Computed values

| crystal | symmetry | system | expt. | functional | remark | result |
|---|---|---|---|---|---|---|
| V₃Ir₅ | Amm2 | rhodium atom occupying an iridium lattice site (Rh_Ir) (site 2 of 3), on 1 of 20 sublattice sites | - | HSE06 hybrid DFT | doubtful: it includes the strain energy of another functional's geometry | substitution energy E_sub 0.14 eV |
| hexagonal MoP | - | - | - | GGA-PBEsol | - | near-Fermi-level density of states (DOS, window half-width ≈ 0.4 eV) 0.395 states/eV per atom |
| Ge₂Si | P1 | bismuth atom occupying a germanium lattice site (BiGe) (site 2 of 8), on 1 of 16 sublattice sites | - | GGA-PBEsol | - | calculated ε(lowest unoccupied) − ε(highest occupied) 0.000 eV |
| NiAl3 | Pnma | (001) surface, 4.8 Å film | - | BEEF-vdW | - | near-Fermi-level density of states (DOS, window half-width ≈ 0.2 eV) 0.339 states/eV per atom |
| Zr₂TiRuN₄ | P2₁/m | (010) surface plane, t_film = 8.0 Å | - | HSE06 hybrid DFT | - | calculated VBM–CBM gap 0.00 eV |
| CaNiN | P4₂/mmc | copper atom occupying a nickel lattice site (CuNi), on 1 of 8 sublattice sites | - | MS-PBEl | doubtful: it includes the strain energy of another functional's geometry | substitution energy E_sub 0.31 eV |
| SrBi2O4 | C2/m | Ba substituting for Sr, 1 in 4 | - | PET-OMat-S (machine-learned potential) | doubtful: it includes the strain energy of another functional's geometry | substitution energy E_sub 0.32 eV |
| BaPd₆Ge₄ | P6̄m2 | - | - | optB88-vdW | - | near-Fermi-level density of states (DOS, window half-width ≈ 0.4 eV) 0.443 states/eV per atom |
| SnSSe | R3m | neutral S vacancy (site 1 of 2), 24-atom cell | - | SCAN+rVV10 | - | total spin magnetic moment of the cell 0.000 Bohr magnetons; highest spin magnetic moment among all atomic sites 0.000 Bohr magnetons |
| Cu2HfS2Se | C2/m | (100) surface, 9.2 Å film | - | r²SCAN+SOC | - | calculated lowest direct bandgap 1.349 eV |
| Eu₂O₂S | P3̄m1 | (101̄1) surface plane, t_film = 11.9 Å | - | DFT-LDA | doubtful: it includes the strain energy of another functional's geometry | surface energy σ 1.48 J m⁻² |
| Y₅Rh₂Pd | Fmmm | neutral rhodium self-interstitial (Rhᵢ), 32-atom supercell, elemental reference states | - | r2SCAN meta-GGA | - | defect formation energy -0.54 eV |
| Ba₃SrNb₂O₉ | P3̄m1 | chromium atom occupying a niobium lattice site (CrNb), on 1 of 4 sublattice sites | - | TASK | doubtful | calculated largest gap near E_F 0.940 eV |
| Ga2Al | P4/mmm | - | - | r2SCAN meta-GGA | - | unit-cell parameter a 2.981 Å; lattice constant c 6.049 Å |
| TaMoB | Cmcm | (001) surface plane, t_film = 4.7 Å | - | GGA-PBEsol | - | surface energy σ 3.81 J m⁻² |
| chalcopyrite AgGaSe₂ | I4̄2d | aluminum atom occupying a gallium lattice site (AlGa), on 1 of 10 sublattice sites | - | SevenNet-0+D3(BJ) (machine-learned potential) | - | substitution energy E_sub -0.60 eV |
| As₂Se₃ | C2/m | cobalt atom occupying an arsenic lattice site (CoAs) (3-fold site), on 1 of 12 sublattice sites | undoped As2Se3 (amorphous): optical gap = 1.76 eV (298 K, Tauc gap) | DD-RSH-CAM | - | calculated largest gap near E_F 1.188 eV; calculated ε(lowest unoccupied) − ε(highest occupied) 1.188 eV |
| Sc₃AsTe | P2₁/m | bismuth atom occupying a scandium lattice site (BiSc) (12-fold site), on 1 of 18 sublattice sites | - | r²SCAN+SOC | - | near-Fermi-level density of states (DOS, window half-width ≈ 0.4 eV) 0.700 states/eV per atom |
| RhPSe | P2₁3 | - | - | SevenNet-l3i5 (machine-learned potential) | - | cell volume per atom 16.8 Å3/atom |
| Sc₃GeTe₂ | Fddd | (010) surface plane, t_film = 8.5 Å | - | r²SCAN+SOC | - | electron work function 3.54 eV |
| Ca₂La₂Ru | P4/mmm | - | - | WC | - | near-Fermi-level density of states (DOS, window half-width ≈ 0.4 eV) 0.950 states/eV per atom |
| Mg₂CdZnO₄ | Cm | (010) surface plane, t_film = 8.3 Å | - | MACE-MPA-0 (machine-learned potential) | - | surface energy σ 0.98 J m⁻² |
| Nb2CuCS2 | P3m1 | neutral Cu-on-Nb antisite (3-fold site), 24-atom cell, from the pure elements | - | MACE-MPA-0 (machine-learned potential) | - | defect formation energy 2.99 eV |
| Fe₄Co₂SnSi | P4̄m2 | - | - | OFR2 | - | near-Fermi-level density of states (DOS, window half-width ≈ 0.4 eV) 0.656 states/eV per atom; spin polarisation of the electronic states near the Fermi level -10.92 %; highest spin magnetic moment among all atomic sites 2.782 Bohr magnetons |
| Mn₂AuN | R3̄m | (112̄0) surface plane, t_film = 8.6 Å | - | HISS | - | net magnetization 1.95 μ_B/atom |
| Cs₂PdAuO₄ | Amm2 | - | - | BEEF-vdW | doubtful: it includes the strain energy of another functional's geometry | formation energy from the elements -0.85 eV per atom |
| CdAs2 | I4122 | Pt substituting for Cd, 1 in 8 | - | MACE-MPA-0 (machine-learned potential) | - | substitution energy E_sub 0.30 eV |
| FeAsO₄ | P1̄ | - | - | vdW-DF2 | - | calculated largest gap near E_F 0.818 eV; calculated ε(lowest unoccupied) − ε(highest occupied) 0.818 eV |
| MgScGa | P6̄2m | - | - | MACE-MPA-0 (machine-learned potential) | - | elastic tensor component C44 65.37 GPa; Poisson's ratio (Hill) 0.234; longitudinal wave velocity of the polycrystalline aggregate 5.736 km/s; transverse elastic wave velocity in the polycrystal 3.378 km/s; Debye temperature Θ_D from the average sound velocity 409.5 K |
| Ca₃Sn₅ | Cmcm | - | - | r2SCAN meta-GGA | - | volumetric mass density 5.236 g/cm3; average nearest-neighbor distance ⟨d_NN⟩ 3.110 Å; unit-cell parameter a 10.32 Å; b 8.315 Å; lattice constant c 10.55 Å; mean separation ⟨d⟩ between calcium and its 9 closest neighbors 3.391 Å |
| YbOs₂Si₂ | I4/mmm | germanium atom occupying a silicon lattice site (GeSi), on 1 of 10 sublattice sites | - | r²SCAN+rVV10 | - | near-Fermi-level density of states (DOS, window half-width ≈ 0.4 eV) 0.440 states/eV per atom |
| Na₂LiCoH₆ | P3̄m1 | (112̄0) surface plane, t_film = 5.0 Å | - | DFT-LDA | - | EA 2.29 eV |